Simulation summary

At the r2SCAN level, a (100)-oriented Ba6Sb3O2 surface [C2/m] shows a surface energy of 0.37 J/m2. At the r2SCAN level, a (112)-oriented BaAg4 surface [C2/m] shows a surface energy of 0.59 J/m2.